Simulation summary

With r²SCAN+rVV10, we obtain for orthorhombic AgTe3I [Pmna, orthorhombic] a calculated density of 6.01 g/cm3, an E_compound − E_competing phases of 2 meV atom⁻¹ and a cohesive energy of 2.54 eV atom⁻¹.